First-principles data

Formula	Space group	Functional	Remark	Enthalpy of mixing ΔH_mix from the R-3 end members MgSiO3 and MgGeO3 [meV/atom]
rhombohedral Mg2SiGeO6	No. 146	PBE+D3	doubtful: it includes the strain energy of another functional's geometry	6.475